First-principles data

| compound | case | theory | remark | O 1s binding energy shift without final-state effects, relative to the O average in the defect-free film [eV] | O 1s BE shift (initial state only, same atom, defective minus pristine) [eV] |
|---|---|---|---|---|---|
| a-InGaO (In:Ga = 1:1) | O atom (bonded to 3 In and 1 Ga; 3.95 Å from the defect) at an O vacancy holding one H (charge +1; as H on metal; the missing O was bonded to 2 In and 2 Ga; nearest metals Ga at 2.1 Å, In at 2.2 Å, Ga at 2.4 Å, In at 2.9 Å and In at 3.4 Å) | DFT-r2SCAN | not checked against measurements; a learned potential made the glass; the structure isn't a minimum in HSE06; without the cell's charged background, about 0.2 eV higher per unit of positive charge; with the core hole its sign may differ | 0.41 | 0.54 |
| amorphous In-Ga-Zn oxide (In:Ga:Zn = 5:1:3) | O atom (bonded to 1 In and 3 Zn; 3.36 Å from the defect) at an O vacancy (charge 0; the missing O was bonded to 2 In, 1 Ga and 1 Zn; nearest metals In at 1.7 Å, In at 1.9 Å, Zn at 2.6 Å, Ga at 3.2 Å and Ga at 3.3 Å) | DFT-r2SCAN | not checked against measurements; a learned potential made the glass; with the core hole its sign may differ | -0.36 | -0.33 |
| a-InZnO (In:Zn = 1:3) | O atom (bonded to 1 In and 3 Zn; 3.84 Å from the defect) at an O vacancy with one H 3.4 Å away (charge -1; as H on metal; the missing O was bonded to 4 Zn; the metals nearest to the vacant site are In at 1.8 Å, Zn at 1.9 Å, Zn at 1.9 Å, Zn at 2.7 Å and Zn at 3.1 Å) | DFT-r2SCAN | not checked against measurements; a learned potential made the glass; it may ionize in a larger cell; metals trap two of the electrons, and in HSE06 such forms are almost never as stable as charge +1; without the cell's charged background, about 0.2 eV higher per unit of positive charge; with the core hole its sign may differ | 0.18 | -0.37 |
| a-GaZnO (Ga:Zn = 2:1) | O atom (neighbours Ga at 1.87 Å (which has 4 O), Ga at 1.94 Å (4 O), Zn at 2.06 Å (3 O), Zn at 2.07 Å (5 O); 3.0 Å from the defect) at an O vacancy (charge 0; the missing O was bonded to 2 Ga and 1 Zn; nearest metals Zn at 1.3 Å, Ga at 1.6 Å, Ga at 2.8 Å, Ga at 3.2 Å and Ga at 3.5 Å) | DFT-r2SCAN | not checked against measurements; a learned potential made the glass; includes a lasting rearrangement of the glass; with the core hole its sign may differ | 0.33 | 0.92 |
| a-GaZnO (Ga:Zn = 1:1) | O atom (bonded to 2 Ga and 1 Zn; 3.76 Å from the defect) at an O vacancy (charge 0; the missing O was bonded to 2 Ga and 1 Zn; nearest metals Ga at 1.4 Å, Zn at 1.9 Å, Ga at 2.0 Å, Ga at 3.3 Å and Ga at 3.4 Å) | DFT-r2SCAN | not checked against measurements; a learned potential made the glass; with the core hole its sign may differ | -0.05 | -0.10 |
| amorphous mixed oxide of indium, gallium and zinc in the atomic proportions 1:1:4 | O atom (bonded to 1 In, 1 Ga and 1 Zn; 3.61 Å from the defect) at an O vacancy holding one H (charge -1; as H on metal; the missing O was bonded to 1 In and 2 Zn; nearest metals Zn at 1.6 Å, Zn at 1.8 Å, In at 1.8 Å, Zn at 2.8 Å and In at 2.9 Å) | DFT-r2SCAN | not checked against measurements; a learned potential made the glass; metals trap two of the electrons, and in HSE06 such forms are almost never as stable as charge +1; without the cell's charged background, about 0.2 eV higher per unit of positive charge; with the core hole its sign may differ | -0.45 | -0.23 |
| amorphous In-Ga oxide (In:Ga = 2:1) | O atom (of a hydroxyl; neighbours Ga at 1.90 Å (which has 5 O), In at 2.08 Å (5 O); H at 0.987 Å; 0.99 Å from the defect) at interstitial H (charge +1; as a hydroxyl; nearest metals Ga at 2.5 Å, In at 2.7 Å, In at 2.8 Å, Ga at 3.1 Å and In at 3.1 Å) | DFT-r2SCAN | not checked against measurements; a learned potential made the glass; includes a lasting rearrangement of the glass; without the cell's charged background, about 0.2 eV higher per unit of positive charge; with the core hole its sign may differ | 0.99 | 0.71 |
| a-InZnO (In:Zn = 1:1) | O atom (bonded to 2 In and 3 Zn; to 2 In and 2 Zn without the defect; 2.67 Å from the defect) at an O vacancy (charge 0; the missing O was bonded to 2 In and 2 Zn; nearest metals Zn at 1.7 Å, In at 1.8 Å, In at 2.1 Å, Zn at 2.3 Å and Zn at 3.0 Å) | DFT-r2SCAN | not checked against measurements; a learned potential made the glass; with the core hole its sign may differ | 0.21 | 0.30 |
| a-InZnO (In:Zn = 5:1) | O atom (bonded to 2 In and 1 Zn; to 3 In and 1 Zn without the defect; 3.47 Å from the defect) at an O vacancy (charge 0; the missing O was bonded to 4 In; nearest metals In at 1.9 Å, In at 2.3 Å, In at 2.5 Å, In at 2.7 Å and Zn at 3.1 Å) | DFT-r2SCAN | not checked against measurements; a learned potential made the glass; it may ionize in a larger cell; with the core hole its sign may differ | -0.46 | -0.14 |
| amorphous In-Ga-Zn oxide (In:Ga:Zn = 2:3:1) | O atom (bonded to 2 Ga and 1 Zn; 2.81 Å from the defect) at interstitial H (charge -1; as a hydroxyl; nearest metals Zn at 2.3 Å, Zn at 2.4 Å, In at 2.6 Å, Ga at 2.6 Å and Ga at 2.7 Å) | DFT-r2SCAN | not checked against measurements; a learned potential made the glass; metals trap two of the electrons, and in HSE06 such forms are almost never as stable as charge +1; includes a lasting rearrangement of the glass; without the cell's charged background, about 0.2 eV higher per unit of positive charge; with the core hole its sign may differ | -0.06 | 0.50 |
| amorphous mixed oxide of indium, gallium and zinc in the atomic proportions 2:1:2 | O atom (bonded to 3 In and 1 Zn; 3.00 Å from the defect) at an O vacancy (charge +2; the missing O was bonded to 1 In, 1 Ga and 2 Zn; nearest metals Ga at 2.1 Å, Zn at 2.4 Å, In at 2.6 Å, Zn at 2.8 Å and In at 3.1 Å) | DFT-r2SCAN | not checked against measurements; a learned potential made the glass; includes a lasting rearrangement of the glass; without the cell's charged background, about 0.2 eV higher per unit of positive charge; with the core hole its sign may differ | -0.04 | 0.22 |
| amorphous In-Zn oxide (In:Zn = 2:1) | O atom (bonded to 2 In and 2 Zn; 2.56 Å from the defect) at an O vacancy holding one H (charge +1; as H on metal; the missing O was bonded to 4 In; nearest metals In at 2.1 Å, In at 2.2 Å, In at 2.4 Å, In at 2.8 Å and Zn at 3.7 Å) | DFT-r2SCAN | not checked against measurements; a learned potential made the glass; the structure isn't a minimum in HSE06; without the cell's charged background, about 0.2 eV higher per unit of positive charge; with the core hole its sign may differ | 0.09 | 0.36 |
| amorphous mixed oxide of indium, gallium and zinc in the atomic proportions 5:1:6 | O atom (bonded to 3 In; 3.35 Å from the defect) at interstitial H (charge -1; as a hydroxyl; nearest metals Zn at 2.5 Å, Zn at 2.6 Å, Ga at 2.6 Å, Zn at 2.7 Å and Zn at 3.0 Å) | DFT-r2SCAN | not checked against measurements; a learned potential made the glass; it may ionize in a larger cell; metals trap two of the electrons, and in HSE06 such forms are almost never as stable as charge +1; includes a lasting rearrangement of the glass; without the cell's charged background, about 0.2 eV higher per unit of positive charge; with the core hole its sign may differ | -0.71 | -0.41 |
| amorphous mixed oxide of indium, gallium and zinc in the atomic proportions 1:1:2 | O atom (bonded to 3 In and 1 Zn; 2.56 Å from the defect) at an O vacancy holding one H (charge -1; as H on metal; the missing O was bonded to 1 In, 1 Ga and 2 Zn; nearest metals In at 1.6 Å, Ga at 1.6 Å, Zn at 2.5 Å, Ga at 2.9 Å and Zn at 2.9 Å) | DFT-r2SCAN | not checked against measurements; a learned potential made the glass; metals trap two of the electrons, and in HSE06 such forms are almost never as stable as charge +1; without the cell's charged background, about 0.2 eV higher per unit of positive charge; with the core hole its sign may differ | -0.15 | 0.12 |
| amorphous mixed oxide of indium, gallium and zinc in the atomic proportions 10:1:1 | O atom (bonded to 3 In; 3.70 Å from the defect) at an O vacancy holding one H (charge +1; as H on metal; the missing O was bonded to 4 In; nearest metals In at 2.0 Å, In at 2.5 Å, In at 2.6 Å, In at 3.4 Å and In at 4.2 Å) | DFT-r2SCAN | not checked against measurements; a learned potential made the glass; without the cell's charged background, about 0.2 eV higher per unit of positive charge; with the core hole its sign may differ | -0.09 | -0.08 |
| amorphous In-Ga-Zn oxide (In:Ga:Zn = 1:4:1) | O atom (bonded to 1 In and 2 Ga; 2.69 Å from the defect) at an O vacancy holding two H (charge +2; as one H on metal and a hydroxyl; the missing O was bonded to 1 In, 1 Ga and 1 Zn; nearest metals Ga at 2.1 Å, Zn at 2.2 Å, In at 2.7 Å, Ga at 2.8 Å and Zn at 3.1 Å) | DFT-r2SCAN | not checked against measurements; a learned potential made the glass; without the cell's charged background, about 0.2 eV higher per unit of positive charge; with the core hole its sign may differ | 0.59 | 0.44 |
| amorphous Ga-Zn oxide (Ga:Zn = 1:5) | O atom (bonded to 4 Zn; 2.96 Å from the defect) at an O vacancy holding one H (charge +1; as H on metal; the missing O was bonded to 1 Ga and 2 Zn; nearest metals Zn at 1.7 Å, Zn at 1.9 Å, Ga at 2.4 Å, Zn at 2.8 Å and Zn at 2.8 Å) | DFT-r2SCAN | not checked against measurements; a learned potential made the glass; without the cell's charged background, about 0.2 eV higher per unit of positive charge; with the core hole its sign may differ | 0.06 | -0.11 |
| a-InZnO (In:Zn = 1:5) | O atom (bonded to 4 Zn; 3.71 Å from the defect) at interstitial H (charge -1; as a hydroxyl; nearest metals Zn at 2.2 Å, Zn at 2.3 Å, Zn at 2.4 Å, Zn at 2.4 Å and Zn at 2.5 Å) | DFT-r2SCAN | not checked against measurements; a learned potential made the glass; metals trap two of the electrons, and in HSE06 such forms are almost never as stable as charge +1; includes a lasting rearrangement of the glass; without the cell's charged background, about 0.2 eV higher per unit of positive charge; with the core hole its sign may differ | 0.06 | -0.06 |
| low-density a-InGaZnO₄ (ρ = 5.24 g/cm³) | O atom (bonded to 4 In; 2.84 Å from the defect) at an O vacancy with one H 2.5 Å away (charge -1; as H on metal; the missing O was bonded to 1 In and 2 Zn; the metals nearest to the vacant site are Zn at 1.2 Å, In at 1.9 Å, Zn at 2.8 Å, Ga at 3.1 Å and Ga at 3.4 Å) | DFT-r2SCAN | not checked against measurements; a learned potential made the glass; metals trap two of the electrons, and in HSE06 such forms are almost never as stable as charge +1; without the cell's charged background, about 0.2 eV higher per unit of positive charge; with the core hole its sign may differ | -0.12 | -0.45 |
| a-GaZnO (Ga:Zn = 5:1) | O atom (bonded to 3 Ga; 3.53 Å from the defect) (the higher in shift of 2 such) at interstitial H (charge -1; as a hydroxyl; nearest metals Ga at 2.4 Å, Ga at 2.6 Å, Ga at 2.7 Å, Zn at 3.0 Å and Ga at 3.2 Å) | DFT-r2SCAN | not checked against measurements; a learned potential made the glass; metals trap two of the electrons; without the cell's charged background, about 0.2 eV higher per unit of positive charge; with the core hole its sign may differ | -0.23 | -0.13 |
| amorphous mixed oxide of indium, gallium and zinc in the atomic proportions 3:1:2 | O atom (bonded to 4 In; 2.32 Å from the defect) at an O vacancy with one H 3.6 Å away (charge -1; as H on metal; the missing O was bonded to 3 In and 1 Ga; the metals nearest to the vacant site are Zn at 1.5 Å, Ga at 1.6 Å, In at 2.5 Å, Zn at 2.8 Å and Zn at 3.5 Å) | DFT-r2SCAN | not checked against measurements; a learned potential made the glass; it may ionize in a larger cell; metals trap two of the electrons, and in HSE06 such forms are almost never as stable as charge +1; without the cell's charged background, about 0.2 eV higher per unit of positive charge; with the core hole its sign may differ | -0.39 | -0.35 |
| amorphous mixed oxide of indium, gallium and zinc in the atomic proportions 1:3:2 | O atom (bonded to 2 In, 1 Ga and 1 Zn; 3.40 Å from the defect) at an O vacancy (charge 0; the missing O was bonded to 1 In and 2 Zn; nearest metals Zn at 1.8 Å, In at 1.8 Å, Zn at 1.8 Å, In at 3.4 Å and In at 3.4 Å) | DFT-r2SCAN | not checked against measurements; a learned potential made the glass; with the core hole its sign may differ | 0.03 | -0.13 |
| amorphous mixed oxide of indium, gallium and zinc in the atomic proportions 2:1:3 | O atom (bonded to 3 In and 1 Zn; 3.86 Å from the defect) at an O vacancy (charge 0; the missing O was bonded to 2 In and 2 Zn; nearest metals In at 1.3 Å, Zn at 2.1 Å, In at 2.4 Å, Zn at 3.1 Å and Zn at 3.1 Å) | DFT-r2SCAN | not checked against measurements; a learned potential made the glass; with the core hole its sign may differ | 0.08 | 0.12 |
| a-InGaO (In:Ga = 1:2) | O atom (bonded to 1 In and 2 Ga; 2.76 Å from the defect) at interstitial H (charge -1; as H on metal; nearest metals Ga at 1.7 Å, In at 1.9 Å, Ga at 3.0 Å, Ga at 3.3 Å and In at 3.3 Å) | DFT-r2SCAN | not checked against measurements; a learned potential made the glass; usually not the lowest form at this charge; without the cell's charged background, about 0.2 eV higher per unit of positive charge; with the core hole its sign may differ | 0.10 | -0.12 |
| a-InZnO (In:Zn = 1:2) | O atom (bonded to 2 In and 2 Zn; 3.08 Å from the defect) at an O vacancy (charge 0; the missing O was bonded to 4 Zn; nearest metals Zn at 1.6 Å, Zn at 1.7 Å, Zn at 1.8 Å, Zn at 2.4 Å and Zn at 3.4 Å) | DFT-r2SCAN | not checked against measurements; a learned potential made the glass; with the core hole its sign may differ | 0.12 | 0.03 |
| a-Ga₂O₃ | O atom (bonded to 3 Ga; 2.09 Å from the defect) at an O vacancy (charge 0; the missing O was bonded to 4 Ga; nearest metals Ga at 2.0 Å, Ga at 2.1 Å, Ga at 2.3 Å, Ga at 2.3 Å and Ga at 3.1 Å) | DFT-r2SCAN | not checked against measurements; a learned potential made the glass; with the core hole its sign may differ | 0.19 | 0.87 |
| amorphous mixed oxide of indium, gallium and zinc in the atomic proportions 2:1:1 | O atom (bonded to 1 In, 1 Ga and 1 Zn; 3.40 Å from the defect) at an O vacancy with one H 3.7 Å away (charge -1; as H on metal; the missing O was bonded to 1 In, 1 Ga and 1 Zn; the metals nearest to the vacant site are In at 2.2 Å, In at 2.6 Å, Ga at 3.3 Å, Zn at 3.6 Å and Ga at 3.8 Å) | DFT-r2SCAN | not checked against measurements; a learned potential made the glass; it may ionize in a larger cell; metals trap two of the electrons, and in HSE06 such forms are almost never as stable as charge +1; includes a lasting rearrangement of the glass; without the cell's charged background, about 0.2 eV higher per unit of positive charge; with the core hole its sign may differ | -0.58 | -0.52 |
| amorphous mixed oxide of indium, gallium and zinc in the atomic proportions 1:3:6 | O atom (bonded to 1 In, 1 Ga and 2 Zn; 2.90 Å from the defect) at an O vacancy holding one H (charge +1; as H on metal; the missing O was bonded to 1 Ga and 3 Zn; nearest metals Ga at 1.7 Å, Zn at 2.0 Å, Zn at 2.1 Å, Zn at 2.6 Å and Zn at 3.4 Å) | DFT-r2SCAN | not checked against measurements; a learned potential made the glass; without the cell's charged background, about 0.2 eV higher per unit of positive charge; with the core hole its sign may differ | 0.18 | 0.09 |
| amorphous In-Ga oxide (In:Ga = 1:5) | O atom (bonded to 3 Ga; 3.27 Å from the defect) at an O vacancy holding one H (charge +1; as H on metal; the missing O was bonded to 1 In and 2 Ga; nearest metals Ga at 1.7 Å, Ga at 1.8 Å, In at 2.6 Å, Ga at 3.3 Å and In at 3.7 Å) | DFT-r2SCAN | not checked against measurements; a learned potential made the glass; without the cell's charged background, about 0.2 eV higher per unit of positive charge; with the core hole its sign may differ | -0.04 | 0.13 |
| a-GaZnO (Ga:Zn = 1:2) | O atom (bonded to 1 Ga and 3 Zn; 3.07 Å from the defect) at an O vacancy holding one H (charge -1; as H on metal; the missing O was bonded to 3 Ga; nearest metals Ga at 1.5 Å, Ga at 1.9 Å, Ga at 2.0 Å, Zn at 2.5 Å and Zn at 3.4 Å) | DFT-r2SCAN | not checked against measurements; a learned potential made the glass; it may ionize in a larger cell; metals trap two of the electrons, and in HSE06 such forms are almost never as stable as charge +1; without the cell's charged background, about 0.2 eV higher per unit of positive charge; with the core hole its sign may differ | 0.14 | 0.05 |
| amorphous mixed oxide of indium, gallium and zinc in the atomic proportions 3:2:1 | O atom (bonded to 3 In and 1 Zn; 3.93 Å from the defect) at an O vacancy with one H 2.3 Å away (charge -1; as H on metal; the missing O was bonded to 2 In and 2 Ga; the metals nearest to the vacant site are In at 1.8 Å, Ga at 2.2 Å, In at 2.4 Å, Ga at 2.4 Å and In at 2.8 Å) | DFT-r2SCAN | not checked against measurements; a learned potential made the glass; metals trap two of the electrons, and in HSE06 such forms are almost never as stable as charge +1; without the cell's charged background, about 0.2 eV higher per unit of positive charge; with the core hole its sign may differ | 0.20 | 0.00 |
| amorphous mixed oxide of indium, gallium and zinc in the atomic proportions 1:2:1 | O atom (bonded to 1 In, 2 Ga and 1 Zn; 3.58 Å from the defect) at interstitial H (charge -1; as a hydroxyl; nearest metals In at 2.5 Å, Zn at 2.6 Å, In at 2.7 Å, In at 2.7 Å and Zn at 2.8 Å) | DFT-r2SCAN | not checked against measurements; a learned potential made the glass; it may ionize in a larger cell; metals trap two of the electrons, and in HSE06 such forms are almost never as stable as charge +1; includes a lasting rearrangement of the glass; without the cell's charged background, about 0.2 eV higher per unit of positive charge; with the core hole its sign may differ | -0.16 | -0.12 |